{"compound": "cubic diamond (carbon)", "system": "(B(C) + Si(C)) complex, charge 0, spin 1/2, about C3v symmetry, nucleus: B with 3 C at 1.54 Å and 1 Si at 1.83 Å, part of the defect and with the most spin", "method": "HSE06", "¹¹B quadrupolar coupling constant C_Q [MHz]": 1.78, "electric field gradient asymmetry parameter": 0.00, "Voronoi spin population of the atom [electrons]": 0.311, "s-orbital spin population in the atom's PAW sphere [electrons]": 0.014, "p-orbital spin population in the atom's PAW sphere [electrons]": 0.223}
{"compound": "zircon-type hafnium silicate", "system": "(B(Si) + Hᵢ) complex, charge +1, spin 1/2, about C1 symmetry, nucleus: B with 4 O at 1.41 to 1.58 Å, part of the defect, 1.55 Å from the atom with the most spin", "method": "r2SCAN on HSE06 geometries", "¹¹B quadrupolar coupling constant C_Q [MHz]": -1.31, "Voronoi spin population of the atom [electrons]": -0.017}